First-principles data

Hf3GeO8 [Pmm2], at 12 GPa; PET-OMAD-S+D3(BJ) (machine-learned potential); volume: 10.0 Å³/atom
monoclinic SnGe3S4 [C2/m], -3% (001) biaxial strain; DFT-PBEsol; volume: 19.5 Å³/atom